When the recoil ejection of HfCl from the surface of chlorinated m-HfO₂(-111) with 2.3 on-top Cl and 6.9 bridge-site Cl per nm² (kick along the outward normal to the group HfCl as a whole, which has 5 Hf-O and 1 Hf-Cl bonds to the surface and whose Hf lies 2.30 Å below the highest atom, 1.31 nm² cell at 0 K, one trajectory after a recoil of 22.82 eV, the departing fragment being the kicked atoms with any ligands that hung on them, less any that have broken away) is calculated with r2SCAN molecular dynamics, the magnetic moment within the departing fragment's atomic spheres (at 13.02 fs) is 0.00 μB, the magnetic moment within the departing fragment's atomic spheres (at 23.43 fs) is 0.00 μB, the magnetic moment within the departing fragment's atomic spheres (at 36.77 fs) is 0.00 μB, the magnetic moment within the departing fragment's atomic spheres (at 51.66 fs) is 0.00 μB, the magnetic moment within the departing fragment's atomic spheres (at 67.17 fs) is 0.00 μB and the magnetic moment within the departing fragment's atomic spheres (at 85.72 fs) is 0.00 μB.